Computed values

Y₅Sb₄Se [#87]; r2SCAN; formation energy: -1.54 eV atom⁻¹
Zn2Pt2GeO8 [C2/m], temperature: 300; r2SCAN; c-axis lattice thermal conductivity at 300 K from the Boltzmann transport equation with r2SCAN: 17.46 W m-1 K-1
InTlSe₂ [#160]; HSE06+D3; calculated direct gap E_g^dir: 1.27 eV; crystal density: 7.71 g cm⁻³; vs measured: InTlSe2 (TlSe type, I4/mcm): smallest direct gap 1.36 eV (single crystal, forbidden direct transition, extrapolated to zero pressure, optical absorption); InTlSe2 (tetragonal, I4/mcm): density 7.18 g/cm³ (single crystal, 293 K)
ZnY₂S₄ thiospinel; r²SCAN+rVV10; formation energy: -1.95 eV atom⁻¹
cubic perovskite PaRbO₃; HSE06; formation energy: -3.23 eV atom⁻¹
Mn₄KO₈ [#8]; r2SCAN; maximum atomic magnetic moment μ_max: 3.11 μ_B; saturation magnetisation μ_0M_s: 0.08 T; ferromagnetic stabilization energy relative to the lowest competing magnetic order: -27 meV per magnetic atom
SnHf₂B [#194], spin-orbit: if heavy; Ziman's formula (on r²SCAN's electron-phonon coupling, with PBEsol's spin-orbit correction); (1/ρ)(dρ/dT) of the phonon-limited resistivity at 300 K in r2SCAN with any SOC correction: 0.371 % per K
spinel In₂MgS₄; HSE06; calculated direct gap E_g^dir: 2.78 eV; crystal density: 4.04 g cm⁻³; energy above the convex hull of competing phases: 7 meV atom⁻¹; vs measured: density 4.132 g/cm³ (spinel, X-ray density)
InCd₆Sb₄I₃ [#146]; r²SCAN+rVV10; energy above the convex hull of competing phases: 34 meV atom⁻¹
TlPO₃ [#14]; r2SCAN; formation energy: -1.99 eV atom⁻¹
V₂TlNa₂Cs₃O₈ [#6], (010) face; r2SCAN; surface energy per unit area: 0.38 J m⁻²
SnO [Pmn21]; HSE06, on the structure from r²SCAN+rVV10; high-frequency dielectric constant (HSE06): 6.12
NaTi2SbO6 [R3]; r2SCAN; crystal density: 4.72 g cm⁻³; energy above the convex hull of competing phases: 47 meV atom⁻¹; cohesive energy per atom: 5.61 eV atom⁻¹
Lu₂Pb₄O₇ [#111]; an independent-particle absorption spectrum (r²SCAN, shifted to HSE06's gap); calculated energy of the absorption threshold above the fundamental gap: 0.10 eV; double refraction for 589 nm light: 0.113; index of refraction at 589 nm: 2.43
GaKSb₄ [#62]; r²SCAN+rVV10; bulk modulus: 26 GPa
Ta3Nb3O10F8 [Cm]; r2SCAN; magnetic moment: 0.00 μB per atom